Simulation summary

formula	space group	case	functional	remark	quadrupole coupling eQVzz/h of ⁴⁷Ti [MHz]	net spin on the atom (in its Voronoi cell) [electrons]
rutile TiO2	P42/mnm	vacancy of Ti, charge 0, spin 1, about C1 symmetry, nucleus: Ti with 6 O at 1.75 to 2.41 Å, 3.12 Å from the atom with the most spin	r2SCAN on HSE06 geometries	the state is in doubt	45.9	0.008